Simulation summary

| Crystal | Space group | Method | Result |
|---|---|---|---|
| vanadium aluminum carbide MAX phase | - | optB88-vdW | lowest optical phonon frequency at Γ (imaginary shown as negative) 95.62 cm^-1 |
| Ga$_{5}$BN$_{6}$ | P3m1, #156 | r²SCAN+SOC | average electron effective mass 0.22 m0 |